HSE12s predicts that Fe₅CoNi₄ (space group P4/mmm) has a net magnetization of 2.17 μB per atom. r2SCAN+rVV10 gives a nanosheet of MnAlTe₄ (space group P2/m) (1 layer thick) a net magnetization of 0.46 μB per atom. r2SCAN+rVV10 gives a (0 0 1)-oriented surface of MnFeB₃ (space group Cmcm) (5.9 Å thick film) a net magnetization of 0.84 μB per atom. HSE06 hybrid DFT gives a (1 1 0)-oriented surface of SrMnZrN₃ (space group P2₁/m) (9.0 Å thick film) a net magnetization of 0.28 μB per atom. BEEF-vdW predicts that Sc₂Co₃Cu₄ (space group Fmmm) has a net magnetization of 0.33 μB per atom. DFT (PBEsol) predicts that KLa₂MnO₅ (space group Immm) has a net magnetization of 0.44 μB per atom. r2SCAN+rVV10 gives Co₂PdNi₃ (space group C2/m) a net magnetization of 1.06 μB per atom. HSE06 hybrid DFT gives a (101̄0)-oriented surface of Sc₂Fe₃Cu (space group P6₃/mmc) (4.2 Å thick film) a net magnetization of 1.16 μB per atom. r2SCAN meta-GGA gives a (100)-oriented film of FeIr₂Rh (t_film ≈ 8 Å, surface ∥ parent {110}_tet, Ru replacing the outermost Fe) (remark: doubtful) a net magnetization of 0.32 μB per atom. DFT (PBEsol) predicts that MoTlO₄ (space group Cmmm) has a net magnetization of 0.13 μB per atom. DFT (PBEsol) predicts that a (1 0 0)-oriented surface of FeCo₄Ni₈ (space group C2/m) (11.6 Å thick film) has a net magnetization of 1.14 μB per atom. DFT-LDA gives a (0 0 1)-oriented surface of CrRh₂Te₄ (space group C2/m) (17.8 Å thick film) a net magnetization of 0.36 μB per atom. DFT (PBEsol) gives RuRhCo (space group I4mm) (remark: doubtful) a net magnetization of 0.28 μB per atom. PBEsol+SOC predicts that a (1 1 0)-oriented surface of L21 GdCu₂In (4.6 Å thick film) has a net magnetization of 1.79 μB per atom. DFT (PBEsol) predicts that HfZr3Co4Ni4In4 (space group P-43m) has a net magnetization of 0.19 μB per atom. r2SCAN+D3(BJ)-ATM gives Cu₃O₂F₂ (space group P2₁/c) a net magnetization of 0.43 μB per atom. DFT (PBEsol) gives Fe₉Se₈ (space group Fm3̄m) (remark: doubtful) a net magnetization of 0.83 μB per atom. HISS predicts that a (112̄0)-oriented surface of CoNiCu₂ (space group R3̄m) (4.9 Å thick film) (remark: doubtful: the cells may be in different spin or electronic states, so their differences needn't come from the stated change) has a net magnetization of 0.74 μB per atom. HSE12s predicts that a (0 0 1)-oriented surface of GdVO₄ (gadolinium vanadate) (space group I4₁/a) (5.6 Å thick film) has a net magnetization of 1.17 μB per atom. HSE06 hybrid DFT predicts that a (110)-oriented film of PtCuAl (approx. thickness 8 Å, Co instead of the outermost Cu) has a net magnetization of 0.41 μB per atom. HSE06 hybrid DFT predicts that the (100) surface of FeRhPd (space group P4/nmm) (4.0 Å film) has a net magnetization of 1.62 μB per atom. r2SCAN meta-GGA gives a (110)-oriented film of MnPt₂Al (~12 Å thick) (remark: not the ground state) a net magnetization of 1.11 μB per atom. HSE06 hybrid DFT gives a (1 0 0)-oriented surface of Co₃Pd (space group I4/mmm) (7.2 Å thick film) (remark: doubtful: the run may have ended in a false, metastable or unconverged electronic or spin state) a net magnetization of 1.57 μB per atom. r2SCAN meta-GGA gives a (1 1 0)-oriented surface of Ti₄Fe₅Al (space group P4/mmm) (6.2 Å thick film) (remark: doubtful) a net magnetization of 0.47 μB per atom.